{"compound": "monoclinic (P21/c) HfO2 with La on 12.5% of the cation sites, Ce on 6.25% of the cation sites and compensating vacancies on 3.12% of the O sites", "system": "stress-free, one quasi-random Hf26La4Ce2O62 cell", "method": "r2SCAN+rVV10", "density [g/cm³]": 9.316, "effective polar phonon frequency [cm-1]": 305}
{"compound": "Si3H8* + Cl* → SiH3SiH2SiH2* + HCl* on Si-terminated Mo3Si(110)", "method": "r2SCAN+rVV10//rev-vdW-DF2", "remark": "the same calculation in rev-vdW-DF2 missed its lab check", "activation barrier from the separately adsorbed reactants [eV]": 1.17}
{"compound": "low-density amorphous InGaZnO4 (4.75 g/cm³)", "system": "O atom (bonded to 2 In and 1 Ga; 3.82 Å from the defect) at interstitial H (charge +1; as a hydroxyl; nearest metals Zn at 2.4 Å, In at 2.5 Å, Zn at 2.8 Å, Zn at 2.9 Å and Ga at 3.2 Å)", "method": "LAK on r2SCAN geometries", "remark": "such values missed their lab check; a learned potential made the glass; includes a lasting rearrangement of the glass", "quadrupole coupling C_Q of ¹⁷O [MHz]": 4.99}
{"compound": "rutile titanium dioxide", "system": "Sb replacing Ti (SbTi)", "method": "hybrid DFT (HSE06)", "remark": "the host's gap is unsure; this method missed its lab check", "transition level above valence band (+1/0) [eV]": 3.16, "transition level below conduction band (+1/0) [eV]": 0.25}